We ran DD-r²SCAN on H in an interstitial position in sphalerite (zinc sulphide) (μ<sub>tot</sub>(q = +1) = 0 μB, μ<sub>tot</sub>(q = 0) = 1 μB) (remark: a lower electronic state was found; one charge is never the lowest (negative U); one vibration describes it poorly; such barriers missed their lab check, and real ones can be far lower) and found that its height of the crossing point above the initial-state minimum in the configuration coordinate diagram, hole capture at q = 0 is 0.10 eV.
We ran DD-r²SCAN on the Be–Cl complex (Be<sub>Si</sub>–Cl<sub>C</sub>) in 4H-silicon carbide (on a hexagonal C lattice site and a quasi-cubic Si lattice site, total spin moment 1 μB in the 0 charge state and 0 μB in the -1 charge state) (remark: depends on the cell's size; such barriers missed their lab check, and real ones can be far lower) and found that its E<sub>b</sub>,n (classical, CC diagram, q = 0 before capture) is 0.00 eV and its Marcus electron-capture barrier, q = 0 is 0.00 eV.
When a C atom occupying an O lattice site in α-aluminum oxide (space group No. 167) (μ<sub>tot</sub>(q = +4) = 0 μB, μ<sub>tot</sub>(q = +3) = 1 μB) is calculated with HSE06 (remark: it has rearranged away from the named sites; the same atoms are lower as another defect; an unsure charge correction; such barriers missed their lab check, and real ones can be far lower), the height of the crossing point above the initial-state minimum in the configuration coordinate diagram, hole capture at q = +3 is 0.01 eV and the Marcus barrier for valence-band hole capture by the +3 charge state is 0.01 eV.
We ran DD-r²SCAN on a vacancy of O in rutile TiO2 (space group P42/mnm) (net spin 1 μB at charge +1 and 2 μB at charge 0) (remark: depends on the cell's size; from an extrapolated curve; such barriers missed their lab check, and real ones can be far lower) and found that its E<sub>b</sub>,n (classical, CC diagram, q = +1 before capture) is 0.07 eV and its Marcus electron-capture barrier, q = +1 is 0.08 eV.
We ran HSE06 on the Cd–vacancy complex (Cd<sub>Ga</sub>–V<sub>Ga</sub>) in gallium nitride (μ<sub>tot</sub>(q = +1) = 1 μB, μ<sub>tot</sub>(q = 0) = 0 μB) (remark: the same atoms are lower as another defect; from an extrapolated curve; such barriers missed their lab check, and real ones can be far lower) and found that its height of the crossing point above the initial-state minimum in the configuration coordinate diagram, hole capture at q = 0 is 0.22 eV.
We ran HSE06 on a Co atom occupying a Ga lattice site in monoclinic gallium(III) oxide (Ga sublattice position coordinated by 6 O atoms, mean separation 2.00 Å, total spin magnetization 0 μB (charge state 0), 1 μB (charge state -1), metastable state of the -1 defect) (remark: the spin is unsure; a lower electronic state was found; a real capture probably passes through an excited state; the host also self-traps holes; such barriers missed their lab check, and real ones can be far lower) and found that its height of the crossing point above the initial-state minimum in the configuration coordinate diagram, hole capture at q = -1 is 0.76 eV and its Marcus barrier for valence-band hole capture by the -1 charge state is 0.72 eV.
We ran r2SCAN on the N–vacancy complex (N<sub>O</sub>–V<sub>Zn</sub>) in IGZO (space group No. 10) (cation-ordered structure, O site coordinated by 2 Ga + 2 Zn, average distance 2.03 Å, total magnetic moment 0 μB for q = -1 and 1 μB for q = -2, metastable configuration for q = -1) (remark: one charge is never the lowest (negative U); a lower electronic state was found; such barriers missed their lab check, and real ones can be far lower) and found that its E<sub>b</sub>,n (classical, CC diagram, q = -1 before capture) is 0.44 eV, its Marcus electron-capture barrier, q = -1 is 0.66 eV, its height of the crossing point above the initial-state minimum in the configuration coordinate diagram, hole capture at q = -2 is 0.05 eV and its Marcus barrier for valence-band hole capture by the -2 charge state is 0.05 eV.
We ran HISS on a Sc atom occupying a Ce lattice site in cubic cerium dioxide (μ<sub>tot</sub>(q = 0) = 1 μB, μ<sub>tot</sub>(q = -1) = 0 μB) (remark: the carrier changes its orbital on the way; from an extrapolated curve; such barriers missed their lab check, and real ones can be far lower) and found that its height of the crossing point above the initial-state minimum in the configuration coordinate diagram, hole capture at q = -1 is 0.00 eV.
We ran HSE06 on a Fe atom occupying a Hf lattice site in hafnium silicate (space group No. 141) (μ<sub>tot</sub>(q = -1) = 5 μB, μ<sub>tot</sub>(q = -2) = 4 μB) (remark: such barriers missed their lab check, and real ones can be far lower) and found that its E<sub>b</sub>,n (classical, CC diagram, q = -1 before capture) is 1.55 eV and its Marcus electron-capture barrier, q = -1 is 1.45 eV.
We ran HISS on C in an interstitial position in m-zirconium dioxide (total magnetic moment 0 μB for q = 0 and 1 μB for q = -1, metastable configuration at q = 0) (remark: one charge is never the lowest (negative U); a lower electronic state was found; the host also self-traps holes; from an extrapolated curve; such barriers missed their lab check, and real ones can be far lower) and found that its height of the crossing point above the initial-state minimum in the configuration coordinate diagram, hole capture at q = -1 is 1.56 eV.
When a Zn atom occupying an In lattice site in bixbyite indium(III) oxide (In sublattice position coordinated by 6 O atoms, mean separation 2.19 Å, total spin magnetization 1 μB (charge state 0), 0 μB (charge state -1), metastable state of the 0 defect) is calculated with HSE06 (remark: the same atoms are lower as another defect; such barriers missed their lab check, and real ones can be far lower), the E<sub>b</sub>,n (classical, CC diagram, q = 0 before capture) is 0.07 eV and the Marcus electron-capture barrier, q = 0 is 0.27 eV.
We ran r2SCAN on the B–Si complex (B<sub>Si</sub>–Si<sub>N</sub>) in β-silicon nitride (N sublattice position coordinated by 3 Si atoms, mean separation 1.74 Å, total spin magnetization 1 μB (charge state -1), 0 μB (charge state -2), metastable state of the -1 defect) (remark: one charge is never the lowest (negative U); the same atoms are lower as another defect; from an extrapolated curve; such barriers missed their lab check, and real ones can be far lower) and found that its height of the crossing point above the initial-state minimum in the configuration coordinate diagram, hole capture at q = -2 is 1.26 eV.
We ran r2SCAN on a Te atom occupying an O lattice site in zinc oxide (total magnetic moment 0 μB for q = +4 and 1 μB for q = +3, metastable configuration at q = +3) (remark: the same atoms are lower as another defect; one charge is never the lowest (negative U); an unsure charge correction; one vibration describes it poorly; one charge would lose its carrier to a band; from an extrapolated curve; such barriers missed their lab check, and real ones can be far lower) and found that its E<sub>b</sub>,n (classical, CC diagram, q = +4 before capture) is 0.31 eV, its Marcus electron-capture barrier, q = +4 is 0.07 eV and its Marcus barrier for valence-band hole capture by the +3 charge state is 0.69 eV.
We ran r2SCAN on the Bi–Pt complex (Bi<sub>Si</sub>–Pt<sub>Si</sub>) in silicon (μ<sub>tot</sub>(q = +1) = 0 μB, μ<sub>tot</sub>(q = 0) = 1 μB) (remark: the spin is unsure; the carrier changes its orbital on the way; from an extrapolated curve; such barriers missed their lab check, and real ones can be far lower) and found that its E<sub>b</sub>,n (classical, CC diagram, q = +1 before capture) is 0.31 eV, its Marcus electron-capture barrier, q = +1 is 0.15 eV and its Marcus barrier for valence-band hole capture by the 0 charge state is 0.05 eV.
When Sc on Hf's site next to a vacancy of O in HfZrO4 (space group Pc) (on the O site with 2 Hf + 1 Zr neighbours at a mean 2.11 Å, net spin 1 μB at charge 0 and 0 μB at charge -1, in a metastable form at charge -1) is calculated with r2SCAN (remark: such barriers missed their lab check, and real ones can be far lower), the E<sub>b</sub>,n (classical, CC diagram, q = 0 before capture) is 0.00 eV and the Marcus electron-capture barrier, q = 0 is 0.00 eV.
When a B self-interstitial in c-boron nitride (μ<sub>tot</sub>(q = +3) = 0 μB, μ<sub>tot</sub>(q = +2) = 1 μB) is calculated with HISS (remark: one charge is never the lowest (negative U); one vibration describes it poorly; from an extrapolated curve; such barriers missed their lab check, and real ones can be far lower), the E<sub>b</sub>,n (classical, CC diagram, q = +3 before capture) is 0.00 eV and the Marcus electron-capture barrier, q = +3 is 0.02 eV.
When the S–vacancy complex (S<sub>As</sub>–V<sub>Ga</sub>) in gallium arsenide (μ<sub>tot</sub>(q = -1) = 1 μB, μ<sub>tot</sub>(q = -2) = 0 μB) is calculated with r2SCAN (remark: from an extrapolated curve; such barriers missed their lab check, and real ones can be far lower), the height of the crossing point above the initial-state minimum in the configuration coordinate diagram, hole capture at q = -2 is 0.28 eV.
When the Mg–Ti complex (Mg<sub>Hf</sub>–Ti<sub>Hf</sub>) in baddeleyite-type hafnia (total magnetic moment 0 μB for q = 0 and 1 μB for q = -1, metastable configuration at q = -1) is calculated with HISS (remark: one charge is never the lowest (negative U); such barriers missed their lab check, and real ones can be far lower), the E<sub>b</sub>,n (classical, CC diagram, q = 0 before capture) is 0.38 eV and the Marcus electron-capture barrier, q = 0 is 0.41 eV.
We ran r2SCAN on Os on Al's site in wurtzite AlN (space group P63mc) (net spin 2 μB at charge +3 and 1 μB at charge +2) (remark: such barriers missed their lab check, and real ones can be far lower) and found that its height of the crossing point above the initial-state minimum in the configuration coordinate diagram, hole capture at q = +2 is 0.09 eV and its Marcus barrier for valence-band hole capture by the +2 charge state is 0.09 eV.
When a vacancy of O in MgO (space group Fm-3m) (net spin 1 μB at charge +1 and 0 μB at charge 0) is calculated with HISS (remark: such barriers missed their lab check, and real ones can be far lower), the E<sub>b</sub>,n (classical, CC diagram, q = +1 before capture) is 0.88 eV, the Marcus electron-capture barrier, q = +1 is 0.78 eV, the height of the crossing point above the initial-state minimum in the configuration coordinate diagram, hole capture at q = 0 is 2.07 eV and the Marcus barrier for valence-band hole capture by the 0 charge state is 2.02 eV.
We ran r2SCAN on a Cu atom occupying a Ge lattice site in rutile germania (μ<sub>tot</sub>(q = -1) = 2 μB, μ<sub>tot</sub>(q = -2) = 1 μB) (remark: such barriers missed their lab check, and real ones can be far lower) and found that its E<sub>b</sub>,n (classical, CC diagram, q = -1 before capture) is 0.05 eV, its Marcus electron-capture barrier, q = -1 is 0.05 eV, its height of the crossing point above the initial-state minimum in the configuration coordinate diagram, hole capture at q = -2 is 0.68 eV and its Marcus barrier for valence-band hole capture by the -2 charge state is 0.64 eV.
When a N atom occupying an O lattice site in hexagonal lanthana (μ<sub>tot</sub>(q = +5) = 0 μB, μ<sub>tot</sub>(q = +4) = 1 μB) is calculated with r2SCAN (remark: an unsure charge correction; the host also self-traps holes; such barriers missed their lab check, and real ones can be far lower), the height of the crossing point above the initial-state minimum in the configuration coordinate diagram, hole capture at q = +4 is 0.15 eV and the Marcus barrier for valence-band hole capture by the +4 charge state is 0.15 eV.